Computed values

Calculations on Sr₂CuO₂ClI (I4mm) with r2SCAN meta-GGA yield a lattice constant a of 3.993 Å, a lattice constant c of 18.27 Å, a density of 4.939 g/cm³ and a mean distance to the nearest neighbour of 2.486 Å.

With PET-OMAD-S (machine-learned potential), we obtain for CsRbBrI (P4/mmm) (uniaxial [100] strain of -3%, laterally clamped) an energy relative to the unstrained cell of 2.547 meV/atom and a uniaxial stress, positive in tension of -0.557 GPa.

Calculations on Ta₅W₄Mo (P4/mmm) (uniaxial strain ε = +1.5% along [110]) with DFT (PBEsol) yield a density of states within about 0.2 eV of the Fermi level of 0.664 states/eV per atom, an energy relative to the unstrained cell of 2.396 meV/atom and a uniaxial stress, positive in tension of 3.273 GPa.

Calculations on C16H12N8Se2 (P-1) (at 1.5 GPa) with r2SCAN+D3(BJ) (remark: doubtful) yield an electron effective mass of 5.43 m_e.

With HSE06 hybrid DFT, we obtain for Ba₂AlNbO₆ (Fm-3m) (remark: doubtful) an electron effective mass of 0.97 m_e.

With MS-PBEl, we obtain for Si₂H₂Cl₄ (P2₁/c) (remark: doubtful) a hole mass (harmonic mean over directions) of 6.602 m_e.

With PBEsol+SOC, we obtain for Cr₄SnS₈ (F-43m) (parallel (FM) spin order) a magnetic moment of 0.89 μB/atom.

Calculations on a sheet of CdBr2 (+1% uniaxial strain in its plane, at right angles to a shortest lattice vector) with BLYP yield an electron affinity of 4.29 eV.

Calculations on Ni₄CuAl₃ (P4/mmm) (lattice parameters set to Ni₄AuAl₃ values) with r2SCAN meta-GGA yield a density of states within about 0.2 eV of the Fermi level of 0.551 states/eV per atom.

Calculations on Na2UF8 (I4/mmm) (+3.6% biaxial strain in the (001) plane, other dimensions held) with r2SCAN+D3(BJ)+SOC yield an energy relative to the unstrained cell of 5.586 meV/atom and a mean in-plane stress, positive in tension of 1.593 GPa.

With r2SCAN+D3(BJ), we obtain for WVS₂Se₂ (P-6m2) a formation energy of -0.86 eV/atom.

Calculations on AlGaIn₆N₆Sb₂ (Cm) with r2SCAN meta-GGA yield a volume of 17.9 Å³/atom.